DFT results

When interstitial Ti in wurtzite GaN (P63mc) (charge +2, spin 1, about C3v symmetry, nucleus: Ga with 4 N at 1.94 to 1.98 Å, 3.79 Å from the atom with the most spin, mean of 3 alike) is calculated with PBEsol on HSE06 geometries (remark: the isotropic part lacks core polarization), the isotropic hyperfine parameter a(⁶⁹Ga) is 15.6 MHz and the Ga-69 dipolar hyperfine constant A_dip (A∥ = A_iso + 2A_dip) is 0.41 MHz.